Simulation summary

At the r²SCAN with HSE06 band edges level, As at an interstitial site in B3 aluminium phosphide (with the pure elements as reservoirs) (remark: a lower state may be missing; not checked against measurements) shows a defect formation energy with E<sub>F</sub> halfway between the VBM and CBM of 3.95 eV and a stable charge state q at midgap E<sub>F</sub> of 1 e. According to r²SCAN with HSE06 band edges, Ca-site Ge in fluorite calcium difluoride (with the pure elements as reservoirs) (remark: not checked against measurements) has a defect formation energy with E<sub>F</sub> halfway between the VBM and CBM of 6.93 eV and a stable charge state q at midgap E<sub>F</sub> of 0.00 e. At the rev-vdW-DF2 with HSE06 band edges level, As-site Mg in As<sub>2</sub>Se<sub>3</sub> (arsenic(III) selenide) [C2/m] (on the 4i site with 6 Se neighbours at a mean 2.68 Å, with the pure elements as reservoirs) (remark: not checked against measurements) shows a defect formation energy with E<sub>F</sub> halfway between the VBM and CBM of -2.10 eV and a stable charge state q at midgap E<sub>F</sub> of -1 e. At the rev-vdW-DF2 with HSE06 band edges level, Zn-site Ga in inverse spinel dizinc stannate [P4<sub>1</sub>22] (on the 4a site with 6 O neighbours at a mean 2.13 Å, with the pure elements as reservoirs) (remark: not checked against measurements) shows a defect formation energy with E<sub>F</sub> halfway between the VBM and CBM of -1.96 eV and a stable charge state q at midgap E<sub>F</sub> of 1 e. At the rev-vdW-DF2 with HSE06 band edges level, Sc-site Re in ordered Sc<sub>0.125</sub>Al<sub>0.875</sub>N [Cm] (an ordered alloy, with the pure elements as reservoirs) (remark: not checked against measurements) shows a defect formation energy with E<sub>F</sub> halfway between the VBM and CBM of 6.12 eV and a stable charge state q at midgap E<sub>F</sub> of 1 e. According to HSE06, N on Ge's site in zinc-blende GeSi [F-43m] (with the pure elements as reservoirs) (remark: not checked against measurements) has a defect formation energy with E<sub>F</sub> halfway between the VBM and CBM of 1.97 eV, a stable charge state q at midgap E<sub>F</sub> of 0.00 e, a defect formation energy of the +1 charge state for E<sub>F</sub> at the valence band edge of 1.90 eV, a defect formation energy of the 0 charge state for E<sub>F</sub> at the valence band edge of 1.97 eV and a defect formation energy of the -1 charge state for E<sub>F</sub> at the valence band edge of 2.77 eV. At the r²SCAN with HSE06 band edges level, Ti-site Rh in tetragonal perovskite barium titanium oxide (with the pure elements as reservoirs) (remark: the perfect host is probably unstable at 0 K; not checked against measurements) shows a defect formation energy with E<sub>F</sub> halfway between the VBM and CBM of 7.66 eV and a stable charge state q at midgap E<sub>F</sub> of -1 e. According to rev-vdW-DF2 with HSE06 band edges, interstitial Mo in alpha-Al2O3 [R-3c] (with the pure elements as reservoirs) (remark: a lower state may be missing; an unsure finite-size correction; not checked against measurements) has a defect formation energy with E<sub>F</sub> halfway between the VBM and CBM of 9.09 eV and a stable charge state q at midgap E<sub>F</sub> of 2 e. According to HSE06, Dy-site Hf in bixbyite dysprosium(III) oxide (on the 8a site with 6 O neighbours at a mean 2.28 Å, with the pure elements as reservoirs) (remark: a lower state may be missing; a hybrid suits this metal reservoir poorly; the guest's 4f shell is frozen; not checked against measurements) has a defect formation energy with E<sub>F</sub> halfway between the VBM and CBM of -1.03 eV, a stable charge state q at midgap E<sub>F</sub> of 1 e and a defect formation energy of the +1 charge state for E<sub>F</sub> at the valence band edge of -3.77 eV. According to r²SCAN with HSE06 band edges, In-site As in ZnInGaO<sub>4</sub> (IGZO) [R3m] (with the pure elements as reservoirs) (remark: not checked against measurements) has a defect formation energy with E<sub>F</sub> halfway between the VBM and CBM of 1.16 eV and a stable charge state q at midgap E<sub>F</sub> of 2 e. At the HSE06 level, O-site C in periclase (magnesia) (with the pure elements as reservoirs) (remark: not checked against measurements) shows a defect formation energy with E<sub>F</sub> halfway between the VBM and CBM of 10.01 eV, a stable charge state q at midgap E<sub>F</sub> of 0.00 e, a defect formation energy of the +4 charge state for E<sub>F</sub> at the valence band edge of 2.17 eV, a defect formation energy of the +1 charge state for E<sub>F</sub> at the valence band edge of 7.56 eV, a defect formation energy of the 0 charge state for E<sub>F</sub> at the valence band edge of 10.01 eV and a defect formation energy of the -1 charge state for E<sub>F</sub> at the valence band edge of 13.73 eV. According to HSE06, Se on Te's site in 2H-MoTe2 [P63/mmc] (with the pure elements as reservoirs) (remark: not checked against measurements) has a defect formation energy with E<sub>F</sub> halfway between the VBM and CBM of -0.53 eV, a stable charge state q at midgap E<sub>F</sub> of 0.00 e and a defect formation energy of the 0 charge state for E<sub>F</sub> at the valence band edge of -0.53 eV. At the rev-vdW-DF2 with HSE06 band edges level, Sb-site F in indium(III) antimonide-I (with the pure elements as reservoirs) (remark: an unsure finite-size correction; not checked against measurements) shows a defect formation energy with E<sub>F</sub> halfway between the VBM and CBM of -2.01 eV and a stable charge state q at midgap E<sub>F</sub> of 0.00 e. According to HSE06, Al-site Au in B3 aluminium arsenide (with the pure elements as reservoirs) (remark: not checked against measurements) has a defect formation energy with E<sub>F</sub> halfway between the VBM and CBM of 2.78 eV, a stable charge state q at midgap E<sub>F</sub> of -1 e, a defect formation energy of the +1 charge state for E<sub>F</sub> at the valence band edge of 2.81 eV, a defect formation energy of the 0 charge state for E<sub>F</sub> at the valence band edge of 3.02 eV, a defect formation energy of the -1 charge state for E<sub>F</sub> at the valence band edge of 3.83 eV and a defect formation energy of the -2 charge state for E<sub>F</sub> at the valence band edge of 5.19 eV. At the r²SCAN+rVV10 with HSE06 band edges level, Sn on S's site in 2H-WS2 [P63/mmc] (with the pure elements as reservoirs) (remark: not converged with the cell's size; not checked against measurements) shows a defect formation energy with E<sub>F</sub> halfway between the VBM and CBM of 3.63 eV and a stable charge state q at midgap E<sub>F</sub> of -1 e. According to rev-vdW-DF2 with HSE06 band edges, C-site Sr in 4H-carborundum (on the 2a site with 4 Si neighbours at a mean 1.89 Å, with the pure elements as reservoirs) (remark: a lower state may be missing; not converged with the cell's size; not checked against measurements) has a defect formation energy with E<sub>F</sub> halfway between the VBM and CBM of 10.38 eV and a stable charge state q at midgap E<sub>F</sub> of 2 e.